DFT results

Task: estimate the hybrid DFT (HSE06) result for orthorhombic C4H4BaO6 (space group P2_12_12_1, No. 19).
Answer: theoretical energy band gap 6.4 eV

Task: estimate the DFT (r2SCAN) result for Mg2Ni5GaB2 (space group P4/mbm).
Answer: theoretical energy band gap 0.0 eV

Task: estimate the r²SCAN+rVV10 result for C4H4O2N2 (space group P21/c).
Answer: theoretical energy band gap 2.1 eV

Q: What does hybrid DFT (HSE06) give for monoclinic ScOsO4 (space group P2_1/c, No. 14)?
A: The theoretical energy band gap is 2.1 eV.

Task: estimate the hybrid DFT (HSE06) result for monoclinic LiCm(CN2)2 (space group P2_1/m, No. 11).
Answer: theoretical energy band gap 4.4 eV

Q: What does GW (G0W0 from r²SCAN) give for monoclinic As2Se2S (space group C2/m, No. 12)?
A: The theoretical energy band gap is 1.1 eV.
As measured, As2Se2S (amorphous) has an optical gap of 1.94 eV.

Task: estimate the hybrid DFT (HSE06) result for monoclinic Rb3La2NpSe6 (space group C2/m, No. 12).
Answer: theoretical energy band gap 2.1 eV

Task: estimate the hybrid DFT (HSE06) result for rhombohedral Li3SmS3 (space group R-3, No. 148) (remark: 4f levels left out).
Answer: theoretical energy band gap 3.8 eV

Task: estimate the DFT (r2SCAN) result for cubic Na3TeF (space group Pm-3m, No. 221).
Answer: theoretical energy band gap 3.0 eV

Task: estimate the DFT (r2SCAN) result for cubic TaCo4Ir (space group F-43m, No. 216).
Answer: theoretical energy band gap 0.0 eV

Task: estimate the hybrid DFT (HSE06) result for monoclinic Sr2SnSe3 (space group C2/c, No. 15).
Answer: theoretical energy band gap 2.2 eV

Q: What does DFT (r2SCAN) give for tetragonal BaPtAuAs2 (space group P4/nmm, No. 129)?
A: The theoretical energy band gap is 0.0 eV.

Q: What does DFT (r2SCAN) give for orthorhombic LiAgGeO3 (space group Pnma, No. 62)?
A: The theoretical energy band gap is 1.6 eV.

Task: estimate the r²SCAN+rVV10 result for triclinic C10H10ClCrNO3 (space group P-1, No. 2).
Answer: theoretical energy band gap 2.5 eV

Q: What does DFT (r2SCAN) give for tetragonal Ca5LaIn4 (space group P4/mmm, No. 123)?
A: The theoretical energy band gap is 0.0 eV.

Q: What does hybrid DFT (HSE06) give for trigonal SrRuSbO6 (space group P312, No. 149)?
A: The theoretical energy band gap is 2.6 eV.

Q: What does DFT (r2SCAN) give for hexagonal ScHf2Al6 (space group P6/mmm, No. 191)?
A: The theoretical energy band gap is 0.0 eV.

Q: What does hybrid DFT (HSE06) give for La4Co3O10 (space group P21/c)?
A: The theoretical energy band gap is 0.0 eV.

Q: What does DFT (r2SCAN) give for cubic Zr6Rh7Ga16 (space group Fm-3m, No. 225)?
A: The theoretical energy band gap is 0.0 eV.

Task: estimate the DFT (r2SCAN) result for hexagonal La3Au2In3 (space group P-62m, No. 189).
Answer: theoretical energy band gap 0.0 eV

Task: estimate the hybrid DFT (HSE06) result for orthorhombic AgInSe2 (space group Pna2_1, No. 33).
Answer: theoretical energy band gap 1.0 eV
Experimentally, AgInSe2 (chalcopyrite, I-42d) has a band gap of 1.24 eV (direct).

Q: What does hybrid DFT (HSE06) give for rhombohedral RbTl2YCl6 (space group R3, No. 146)?
A: The theoretical energy band gap is 5.3 eV.

Task: estimate the hybrid DFT (HSE06) result for cubic Fr2RuCl6 (space group Fm-3m, No. 225).
Answer: theoretical energy band gap 1.8 eV

Q: What does hybrid DFT (HSE06) give for tetragonal Rb5PdO2I (space group P4/mmm, No. 123)?
A: The theoretical energy band gap is 1.4 eV.